Ti2MnPd3Cd2 (Fmmm); DFT-PBEsol (remark: doubtful); mean bond length at the Pd site for 12-fold coordination 2.864 Å